Calculated properties

Formula  Space group  Case  Theory  Remark  Result
Al7BN8  Cm, monoclinic  silicon interstitial defect (Si_i), an ordered alloy  r²SCAN  -  distance from the Si atom to its nearest neighbour, N (charge +2) 1.75 Å; distance from the Si atom to its nearest neighbour, N (charge +1) 1.76 Å; distance from the Si atom to its nearest neighbour, N (charge -1) 1.80 Å; distance from the Si atom to its nearest neighbour, B (charge -2) 1.79 Å
BN  F-43m, cubic  silicon interstitial defect (Si_i)  HSE  the guest may have taken a host atom's site  distance from the Si atom to its nearest neighbour, N (charge +1) 1.71 Å; distance from the Si atom to its nearest neighbour, N (charge -1) 1.73 Å